{"compound": "NASICON FeTi4(PO4)6", "method": "r2SCAN+U", "ΔEf [eV atom⁻¹]": -2.76}
{"compound": "triclinic Cd13Sb10", "space_group": "P1", "method": "r2SCAN+rVV10", "ΔEf [eV atom⁻¹]": -0.05}